* CaCo2SiP (space group I4mm, no. 107), Ru-on-Co substitution, 1 of 10 replaced: DFT-LDA (remark: doubtful: it includes the strain energy of another functional's geometry) substitution energy E_sub 0.14 eV
* Al5S8 (aluminum sulfide) (space group F-43m, no. 216), P-on-S substitution (3-fold site), 1 of 32 replaced: HSE06 hybrid DFT substitution energy E_sub -1.02 eV